[DFT-r2SCAN] amorphous mixed oxide of indium, gallium and zinc in the atomic proportions 3:2:1, O atom (bonded to 3 In at 2.08 to 2.26 Å), defect-free, quenched sample 7 (remark: such values missed their lab check; a learned potential made the glass): ¹⁷O quadrupolar coupling constant C_Q = 5.64 MHz, EFG tensor asymmetry = 0.09
[DFT-r2SCAN] non-crystalline In-Ga oxide of metal composition In:Ga = 2:1, O atom (bonded to 3 In and 1 Ga at 1.89 to 2.28 Å), defect-free, quenched sample 8 (remark: such values missed their lab check; a learned potential made the glass): ¹⁷O quadrupolar coupling constant C_Q = 2.85 MHz, EFG tensor asymmetry = 0.76
[HSE06 on r2SCAN geometries] amorphous mixed oxide of indium, gallium and zinc in the atomic proportions 2:3:1, O atom (bonded to 2 Ga and 2 Zn; 2.81 Å from the defect) at an O vacancy with one H 5.5 Å away (charge +1; as H on metal; the missing O was bonded to 1 In and 2 Ga; the metals nearest to the vacant site are Ga at 1.8 Å, Ga at 2.1 Å, In at 2.3 Å, Ga at 2.8 Å and Ga at 3.3 Å) (remark: such values missed their lab check; a learned potential made the glass): ¹⁷O quadrupolar coupling constant C_Q = 2.79 MHz
[DFT-r2SCAN] amorphous In-Zn oxide (In:Zn = 1:1), O atom (bonded to 4 Zn; 3.35 Å from the defect) at interstitial H (charge -1; as a hydroxyl; nearest metals Zn at 2.5 Å, Zn at 2.6 Å, Zn at 2.7 Å, In at 2.9 Å and Zn at 3.2 Å) (remark: such values missed their lab check; a learned potential made the glass; it may ionize in a larger cell; metals trap two of the electrons, and in HSE06 such forms are almost never as stable as charge +1): ¹⁷O quadrupolar coupling constant C_Q = 2.93 MHz, EFG tensor asymmetry = 0.49